{"compound": "monoclinic ZrO2", "space_group": "P21/c, monoclinic", "system": "H–F complex (H_i–F_O), q = 0, 3-fold coordinated O site, host O–Zr bond lengths 2.05–2.16 Å", "method": "r2SCAN meta-GGA", "remark": "such values missed their lab check", "initial-state ΔBE(O 1s) vs. defect-free crystal (single atom at r = 2.4 Å from defect center) [eV]": 0.20, "initial-state ΔBE(O 1s) vs. defect-free crystal (single atom at r = 2.5 Å from defect center) [eV]": 0.09, "initial-state ΔBE(O 1s) vs. defect-free crystal (single atom at r = 2.7 Å from defect center) [eV]": 0.11, "initial-state ΔBE(O 1s) vs. defect-free crystal (single atom at r = 2.8 Å from defect center) [eV]": 0.02, "O 1s binding energy shift from the defect-free crystal in the initial-state approximation, for one atom 2.9 Å from the defect centre (lower value of 2 site types at this distance) [eV]": -0.21, "initial-state O 1s core-level binding energy shift relative to the pristine crystal for an atom 2.9 Å from the defect center (higher value of 2 inequivalent site types at that distance) [eV]": -0.05}
{"compound": "monoclinic HfO2", "space_group": "P21/c", "system": "Ti on Hf's site next to interstitial H, charge +1", "method": "r2SCAN meta-GGA", "remark": "such values missed their lab check", "O 1s binding energy shift from the defect-free crystal in the initial-state approximation, for one atom 3.0 Å from the defect centre (lower value of 2 site types at this distance) [eV]": 0.21, "initial-state O 1s core-level binding energy shift relative to the pristine crystal for an atom 3.0 Å from the defect center (higher value of 2 inequivalent site types at that distance) [eV]": 0.27, "initial-state ΔBE(O 1s) vs. defect-free crystal (single atom at r = 3.1 Å from defect center) [eV]": 0.32, "initial-state ΔBE(O 1s) vs. defect-free crystal (single atom at r = 3.3 Å from defect center) [eV]": 0.20, "initial-state ΔBE(O 1s) vs. defect-free crystal (single atom at r = 3.7 Å from defect center) [eV]": 0.38, "initial-state ΔBE(O 1s) vs. defect-free crystal (single atom at r = 4.0 Å from defect center) [eV]": 0.14}
{"compound": "α-quartz SiO2", "system": "vacancy–Zr complex (V_Si–Zr_Si), net charge 0 e", "method": "r2SCAN meta-GGA", "remark": "such values missed their lab check", "initial-state ΔBE(O 1s) vs. defect-free crystal (single atom at r = 3.8 Å from defect center) [eV]": 0.33, "initial-state ΔBE(O 1s) vs. defect-free crystal (single atom at r = 3.9 Å from defect center) [eV]": 0.16, "initial-state ΔBE(Si 2p) vs. defect-free crystal (single atom at r = 4.0 Å from defect center) [eV]": -0.35}
{"compound": "c-In2O3", "system": "Si–Al complex (Si_In–Al_In), charge state +1, on the In site with 6 O neighbors at 2.18 Å and the In site with 6 O neighbors at 2.13–2.23 Å", "method": "r2SCAN meta-GGA", "remark": "such values missed their lab check", "O 1s binding energy shift from the defect-free crystal in the initial-state approximation, for one atom 1.4 Å from the defect centre (lower value of 2 site types at this distance) [eV]": -0.48, "initial-state O 1s core-level binding energy shift relative to the pristine crystal for an atom 1.4 Å from the defect center (higher value of 2 inequivalent site types at that distance) [eV]": 0.05, "O 1s binding energy shift from the defect-free crystal in the initial-state approximation, for one atom 2.5 Å from the defect centre (lower value of 2 site types at this distance) [eV]": 0.25, "initial-state O 1s core-level binding energy shift relative to the pristine crystal for an atom 2.5 Å from the defect center (higher value of 2 inequivalent site types at that distance) [eV]": 0.72, "initial-state ΔBE(O 1s) vs. defect-free crystal (single atom at r = 2.6 Å from defect center) [eV]": 0.44, "initial-state ΔBE(O 1s) vs. defect-free crystal (single atom at r = 2.7 Å from defect center) [eV]": 0.01}
{"compound": "InGaZnO4", "space_group": "P2/m, monoclinic", "system": "P substituting for O, Ga and Zn arranged in rows, -1 charge state, oxygen site surrounded by 1 Zn at 1.98 Å and 3 In at 2.15–2.17 Å", "method": "r2SCAN meta-GGA", "remark": "such values missed their lab check", "O 1s core-electron binding energy shift ΔCEBE referenced to defect-free bulk (initial-state model, mean of 2 atoms at a distance of 5.3 Å from the defect centre) [eV]": -0.47}
{"compound": "ordered Hf0.5Zr0.5O2", "space_group": "Pc, monoclinic", "system": "vacancy–Y complex (V_O–Y_Zr), polar orthorhombic phase, alternating Hf/Zr (001) layers, charge state +1, O site coordinated by 2 Zr (2.04–2.16 Å) and 1 Hf (2.13 Å)", "method": "r2SCAN meta-GGA", "remark": "such values missed their lab check", "initial-state ΔBE(O 1s) vs. defect-free crystal (single atom at r = 2.2 Å from defect center) [eV]": 0.09, "initial-state ΔBE(O 1s) vs. defect-free crystal (single atom at r = 2.4 Å from defect center) [eV]": 0.00, "O 1s binding energy shift from the defect-free crystal in the initial-state approximation, for one atom 2.5 Å from the defect centre (lower value of 2 site types at this distance) [eV]": -0.13, "initial-state O 1s core-level binding energy shift relative to the pristine crystal for an atom 2.5 Å from the defect center (higher value of 2 inequivalent site types at that distance) [eV]": 0.53, "initial-state ΔBE(O 1s) vs. defect-free crystal (single atom at r = 2.8 Å from defect center) [eV]": -0.11, "initial-state ΔBE(O 1s) vs. defect-free crystal (single atom at r = 2.9 Å from defect center) [eV]": -0.18}
{"compound": "β-Ga2O3", "space_group": "C2/m", "system": "C on O's site next to F on O's site, charge +1, on the O site with 3 Ga at 1.84 to 1.94 Å", "method": "r2SCAN meta-GGA", "remark": "such values missed their lab check", "initial-state ΔBE(O 1s) vs. defect-free crystal (single atom at r = 2.2 Å from defect center) [eV]": 0.25, "initial-state ΔBE(O 1s) vs. defect-free crystal (single atom at r = 2.5 Å from defect center) [eV]": 0.23, "initial-state ΔBE(O 1s) vs. defect-free crystal (single atom at r = 2.7 Å from defect center) [eV]": 0.68, "initial-state ΔBE(O 1s) vs. defect-free crystal (single atom at r = 2.9 Å from defect center) [eV]": 2.43, "initial-state ΔBE(O 1s) vs. defect-free crystal (single atom at r = 3.0 Å from defect center) [eV]": 0.43, "initial-state ΔBE(O 1s) vs. defect-free crystal (single atom at r = 3.2 Å from defect center) [eV]": 0.31}
{"compound": "zircon-type ZrSiO4", "system": "N substituting for O, net charge -1 e", "method": "r2SCAN meta-GGA", "remark": "such values missed their lab check", "O 1s binding energy shift from the defect-free crystal in the initial-state approximation, for one atom 4.2 Å from the defect centre (lower value of 2 site types at this distance) [eV]": -0.52, "mean O 1s BE shift vs. defect-free bulk in the initial-state approximation (2 atoms 4.2 Å from the defect centre, higher-valued of 2 groups at this distance) [eV]": -0.41}
{"compound": "α-Al2O3", "system": "H–Ge complex (H_i–Ge_Al), net charge -2 e", "method": "r2SCAN meta-GGA", "remark": "such values missed their lab check", "O 1s core-electron binding energy shift ΔCEBE referenced to defect-free bulk (initial-state model, mean of 3 atoms at a distance of 2.0 Å from the defect centre) [eV]": -1.24, "O 1s core-electron binding energy shift ΔCEBE referenced to defect-free bulk (initial-state model, mean of 3 atoms at a distance of 2.6 Å from the defect centre) [eV]": -0.79, "O 1s core-electron binding energy shift ΔCEBE referenced to defect-free bulk (initial-state model, mean of 3 atoms at a distance of 3.2 Å from the defect centre) [eV]": -1.73, "initial-state ΔBE(O 1s) vs. defect-free crystal (single atom at r = 4.2 Å from defect center) [eV]": -0.93}
{"compound": "rutile TiO2", "space_group": "P42/mnm, tetragonal", "system": "H–vacancy complex (H_i–V_Ti), net charge -3 e", "method": "r2SCAN meta-GGA", "remark": "such values missed their lab check", "initial-state ΔBE(O 1s) vs. defect-free crystal (single atom at r = 3.3 Å from defect center) [eV]": -0.03, "initial-state ΔBE(O 1s) vs. defect-free crystal (single atom at r = 3.4 Å from defect center) [eV]": -0.02}